Computed values

Ga6Al2P4Sb3As (#8) by OFR2 (remark: doubtful: it includes the strain energy of another functional's geometry) => energy relative to the composition-weighted average of Ga3AlP2Sb2 and Ga3AlP2As2 in their Pm forms 6.301 meV per atom